Computed values

Compound; Space group; System; Functional; Result
PtTiSTe3; Pm, no. 6; point defect Sb(Te) (site 2 of 3), 1-in-12 replacement; PBE+D3(BJ); substitution energy 0.2 eV
monoclinic HfO2; P21/c; (001) surface, 10.4 Å film; HSE06@PBE; E_vac − E_VBM 8.3 eV
Pb2SnSe2Te; Immm, no. 71; (1 0 0)-oriented surface, t_film = 8.7 Å; DFT-PBEsol; surface energy per unit area 0.3 J/m2
chalcopyrite GaAgS2; -; neutral point defect Va(Ag), 32-atom supercell, referenced to the pure elements; MACE-MPA-0 (machine-learned potential); energy of formation 0.7 eV
Mn2Cd3Te5; Cm, no. 8; point defect Bi(Te) (site 3 of 5), 1-in-15 replacement; PBE0; "computed largest energy gap near the Fermi level 0.578 eV; computed HOMO-LUMO energy gap ΔEHL 0.000 eV; net spin magnetisation per cell 29 μ_B; maximum atom-resolved spin moment 4.528 μ_B"
spinel In2FeS4; -; -; DFT-PBEsol; "electronic DOS in a window of about ±0.4 eV centered on the Fermi energy 0.389 states/eV per atom; spin polarisation of the electronic states near the Fermi level -96.21 %; maximum atom-resolved spin moment 3.156 μ_B"
ordered Sb2Se0.5Te2.5; P2/m, no. 10; -; PET-OMat-S+D3(BJ) (machine-learned potential); heat of formation -0.2 eV atom⁻¹
InSc2YN4; I4/mmm, no. 139; (1 0 0)-oriented surface, t_film = 4.6 Å; DFT-PBEsol; E_vac − E_VBM 3.5 eV
SrGa2; P6/mmm; K substituting for Sr, 1 in 8; DFT-PBEsol; electronic DOS in a window of about ±0.4 eV centered on the Fermi energy 0.475 states/eV per atom
ordered Hf0.5Zr0.5N; P4/mmm, no. 123; (1 1 0)-oriented surface, t_film = 9.0 Å; PET-OMat-S (machine-learned potential); surface energy per unit area 1.1 J/m2
InGa2Al3As5P; Cm; -; PET-OMat-S (machine-learned potential); "Hill shear modulus 36.62 GPa; modulus of elasticity (Hill average) 92.13 GPa; highest zone-center phonon frequency of the computed cell 408.2 cm⁻¹; alloy formation enthalpy from the Cm parent compounds InGa2Al3As6 and InGa2Al3P6 1.649 meV per atom"
Cd6Hg2SeSTe6; R3m; -; Stillinger-Weber (force field); elastic Debye temperature θD 189.4 K